First-principles data

TaMn (space group Cmmm) | r²SCAN | net magnetization 0.9 Bohr magnetons per atom
(100)-oriented Co2Si surface (space group Pnma), film 9.6 angstroms in thickness | GGA-PBEsol | net magnetization 0.4 Bohr magnetons per atom
NiSi2, (111)-oriented film, ~9 Å thick, outermost Si replaced by Mo | DFT-LDA | net magnetization 0.4 Bohr magnetons per atom
L12 Ni3Fe (space group Pm-3m), (111) surface, 8.1 Å film | DFT-LDA | net magnetization 1.1 Bohr magnetons per atom
TiTaO4 (space group Cmmm) | GGA-PBEsol | net magnetization 0.1 Bohr magnetons per atom
(101)-oriented CuAl2-type Fe2B surface, film 4.8 angstroms in thickness | DFT-LDA | net magnetization 1.4 Bohr magnetons per atom
Fe4Ni (space group Fmmm) | GGA-PBE | net magnetization 2.0 Bohr magnetons per atom [measured: Fe0.8Ni0.2 (alloy): saturation moment per atom 2.22 μB]
(001)-oriented V4GaS8 surface (space group F-43m), film 4.8 angstroms in thickness | r²SCAN | net magnetization 0.4 Bohr magnetons per atom